Simulation summary

[RPBE + harmonic transition-state theory on rescaled r²SCAN geometries and vibrations] Nb (Im-3m), B migration by the interstitial mechanism (remark: the same calculation in r2SCAN missed its lab check on diffusivities): log10 diffusivity (m²/s, T = 100 °C) = -18.2, log10 diffusivity (m²/s, T = 400 °C) = -13.0, log10 diffusivity (m²/s, T = 800 °C) = -10.6, diffusion activation energy Q (from the slope of the Arrhenius plot at 400 °C) = 0.86 eV, base-10 logarithm of the Arrhenius prefactor for diffusion in m²/s at 400 °C = -6.6
[PBEsol + harmonic transition-state theory on rescaled r²SCAN geometries and vibrations] TiB2 (P6/mmm), Cl migration by the interstitial mechanism, in the slowest direction, along [001] (remark: not checked against measurements; the barrier for three-dimensional diffusion is at rougher settings; one hop wasn't confirmed by a DFT saddle, so a barrier may be higher; most of the impurity would be trapped at vacancies, so a measured diffusivity would be lower): log10 diffusivity (m²/s, T = 100 °C) = -36.7, log10 diffusivity (m²/s, T = 400 °C) = -23.1, log10 diffusivity (m²/s, T = 800 °C) = -16.7, diffusion activation energy Q (from the slope of the Arrhenius plot at 400 °C) = 2.27 eV, base-10 logarithm of the Arrhenius prefactor for diffusion in m²/s at 400 °C = -6.1
[RPBE + harmonic transition-state theory on rescaled r²SCAN geometries and vibrations] an extra S atom in amorphous Ta4N5, mean over cells, no tunneling (remark: not checked against measurements; a most stable site has a host atom moved to another place, and a lower one may have been missed; a site's energy may be too low, if the glass itself settled; mostly host atoms move at a saddle, so the prefactor is poor; leaves out a cell with no converged saddle; for H in metallic glasses such barriers are mostly above the measured ones; a learned potential made the glass; may be off by several orders of magnitude): log₁₀[D(25 °C)/(m²/s)] = -72.9, log₁₀[D(100 °C)/(m²/s)] = -59.6, log₁₀[D(400 °C)/(m²/s)] = -36.1
[RPBE + harmonic transition-state theory on rescaled r²SCAN geometries and vibrations] WC (P-6m2), B migration by the interstitial mechanism, on the way B takes a site of C and pushes that atom out, in the fastest direction, within the (001) plane (remark: not checked against measurements; a lower path may have been missed): log10 diffusivity (m²/s, T = 100 °C) = -62.0, log10 diffusivity (m²/s, T = 400 °C) = -37.1, log10 diffusivity (m²/s, T = 800 °C) = -25.5, diffusion activation energy Q (from the slope of the Arrhenius plot at 400 °C) = 4.15 eV, base-10 logarithm of the Arrhenius prefactor for diffusion in m²/s at 400 °C = -6.0
[PBEsol + harmonic transition-state theory on rescaled r²SCAN geometries and vibrations] Ru2Al3 (I4/mmm), P migration by the interstitial mechanism, in the slowest direction, along [001] (remark: not checked against measurements; most of the impurity would be trapped at vacancies, so a measured diffusivity would be lower): log10 diffusivity (m²/s, T = 100 °C) = -37.8, log10 diffusivity (m²/s, T = 400 °C) = -23.4, log10 diffusivity (m²/s, T = 800 °C) = -16.7, diffusion activation energy Q (from the slope of the Arrhenius plot at 400 °C) = 2.39 eV, base-10 logarithm of the Arrhenius prefactor for diffusion in m²/s at 400 °C = -5.5
[r²SCAN+rVV10 + harmonic transition-state theory on rescaled r²SCAN geometries and vibrations] zirconium (P63/mmc, #194), boron diffusing interstitially, along the fastest diffusion direction, in the (001) plane (remark: the same calculation in r2SCAN missed its lab check on diffusivities): log10 diffusivity (m²/s, T = 100 °C) = -26.2, log10 diffusivity (m²/s, T = 400 °C) = -17.0, log10 diffusivity (m²/s, T = 800 °C) = -12.8, diffusion activation energy Q (from the slope of the Arrhenius plot at 400 °C) = 1.53 eV, base-10 logarithm of the Arrhenius prefactor for diffusion in m²/s at 400 °C = -5.6
[PBEsol + harmonic transition-state theory on rescaled r²SCAN geometries and vibrations] added fluorine atom in amorphous W4N, mean across supercells, quantum tunneling not included (remark: not checked against measurements; a most stable site has a host atom moved to another place, and a lower one may have been missed; an unconverged hop may be higher; the glass itself settled at a site, which makes this unsure; a cell of the glass isn't fully settled; the settled glass's own saddles weren't calculated, which makes the barrier unsure; for H in metallic glasses such barriers are mostly above the measured ones; a learned potential made the glass; may be off by several orders of magnitude): log₁₀[D(25 °C)/(m²/s)] = -48.5, log₁₀[D(100 °C)/(m²/s)] = -40.0, log₁₀[D(400 °C)/(m²/s)] = -25.1
[RPBE + harmonic transition-state theory on rescaled r²SCAN geometries and vibrations] Os (P63/mmc), C migration by the interstitial mechanism, in the fastest direction, along [001] (remark: the same calculation in r2SCAN missed its lab check on diffusivities): log10 diffusivity (m²/s, T = 100 °C) = -24.8, log10 diffusivity (m²/s, T = 400 °C) = -16.5, log10 diffusivity (m²/s, T = 800 °C) = -12.7, diffusion activation energy Q (from the slope of the Arrhenius plot at 400 °C) = 1.36 eV, base-10 logarithm of the Arrhenius prefactor for diffusion in m²/s at 400 °C = -6.3
[RPBE + harmonic transition-state theory on rescaled r²SCAN geometries and vibrations] nickel disilicide (Fm-3m, #225), hydrogen diffusing interstitially, ignoring quantum-mechanical tunneling (remark: not checked against measurements; most of the impurity would be trapped at vacancies, so a measured diffusivity would be lower; reaching this path from the most stable site may cost more): log10 diffusivity (m²/s, T = 100 °C) = -7.7, log10 diffusivity (m²/s, T = 400 °C) = -7.6, log10 diffusivity (m²/s, T = 800 °C) = -7.5, diffusion activation energy Q (from the slope of the Arrhenius plot at 400 °C) = 0.02 eV, base-10 logarithm of the Arrhenius prefactor for diffusion in m²/s at 400 °C = -7.4
[r²SCAN+rVV10 + harmonic transition-state theory on rescaled r²SCAN geometries and vibrations] MoN (Pnma), B migration by the interstitial mechanism, at rest B takes a site of N and pushes that atom out, in the fastest direction, along [001] (remark: not checked against measurements; most of the impurity would be trapped at vacancies, so a measured diffusivity would be lower): log10 diffusivity (m²/s, T = 100 °C) = -22.0, log10 diffusivity (m²/s, T = 400 °C) = -15.0, log10 diffusivity (m²/s, T = 800 °C) = -11.8, diffusion activation energy Q (from the slope of the Arrhenius plot at 400 °C) = 1.16 eV, base-10 logarithm of the Arrhenius prefactor for diffusion in m²/s at 400 °C = -6.3
[r²SCAN+rVV10 + harmonic transition-state theory on rescaled r²SCAN geometries and vibrations] palladium (Fm-3m, #225), fluorine diffusing interstitially (remark: not checked against measurements; run without spin, though r2SCAN would give the crystal moments; most of the impurity would be trapped at vacancies, so a measured diffusivity would be lower): log10 diffusivity (m²/s, T = 100 °C) = -9.5, log10 diffusivity (m²/s, T = 400 °C) = -8.0, log10 diffusivity (m²/s, T = 800 °C) = -7.3, diffusion activation energy Q (from the slope of the Arrhenius plot at 400 °C) = 0.26 eV, base-10 logarithm of the Arrhenius prefactor for diffusion in m²/s at 400 °C = -6.1
[r²SCAN + harmonic transition-state theory] vanadium disilicide (P6222, #180), carbon diffusing interstitially, [001] direction, where diffusivity is lowest (remark: not checked against measurements; reaching this path from the most stable site may cost more): log10 diffusivity (m²/s, T = 100 °C) = -25.1, log10 diffusivity (m²/s, T = 400 °C) = -16.5, log10 diffusivity (m²/s, T = 800 °C) = -12.5, diffusion activation energy Q (from the slope of the Arrhenius plot at 400 °C) = 1.43 eV, base-10 logarithm of the Arrhenius prefactor for diffusion in m²/s at 400 °C = -5.7
[r²SCAN + harmonic transition-state theory] tantalum hemicarbide (P-3m1, #164), chlorine diffusing interstitially, Cl replacing C at rest, the C atom expelled, D along [001] (slowest direction) (remark: not checked against measurements; the lowest interstitial has a host atom off its site, which may take a high barrier to reach; in the undisturbed crystal it would dissolve less, bind to vacancies more strongly and perhaps move faster; one saddle of the network is mostly a move of host atoms, with an assumed prefactor; one hop wasn't confirmed by a DFT saddle, so a barrier may be higher; most of the impurity would be trapped at vacancies, so a measured diffusivity would be lower; reaching this path from the most stable site may cost more): log10 diffusivity (m²/s, T = 100 °C) = -56.8, log10 diffusivity (m²/s, T = 400 °C) = -34.6, log10 diffusivity (m²/s, T = 800 °C) = -24.3, diffusion activation energy Q (from the slope of the Arrhenius plot at 400 °C) = 3.69 eV, base-10 logarithm of the Arrhenius prefactor for diffusion in m²/s at 400 °C = -7.0
[PBEsol + harmonic transition-state theory on rescaled r²SCAN geometries and vibrations] pentatitanium trisilicide (P63/mcm, #193), nitrogen diffusing interstitially, along [001], the fastest diffusion direction (remark: not checked against measurements): log10 diffusivity (m²/s, T = 100 °C) = -50.2, log10 diffusivity (m²/s, T = 400 °C) = -30.6, log10 diffusivity (m²/s, T = 800 °C) = -21.5, diffusion activation energy Q (from the slope of the Arrhenius plot at 400 °C) = 3.25 eV, base-10 logarithm of the Arrhenius prefactor for diffusion in m²/s at 400 °C = -6.3